First-principles data

HfZr (P6̄m2, #187) (-3% biaxial strain parallel to (0001)) was studied in PET-OMAD-S (machine-learned potential), where its lowest optical-branch frequency at the BZ center (negative for an imaginary mode) equals 51.08 1/cm.
Within SevenNet-0 (machine-learned potential), HfN₂Ta (P6̄m2, #187) (at a pressure of 6 GPa) is found to have a lowest optical-branch frequency at the BZ center (negative for an imaginary mode) of 103.6 1/cm.
Within PET-OMat-S (machine-learned potential), L10 FeNi (+0.5% biaxial strain parallel to (001)) is found to have a lowest optical-branch frequency at the BZ center (negative for an imaginary mode) of 203.8 1/cm.
Within r2SCAN+rVV10, Bi₂S₃ (R3̄m, #166) is found to have a lowest optical-branch frequency at the BZ center (negative for an imaginary mode) of 41.29 1/cm.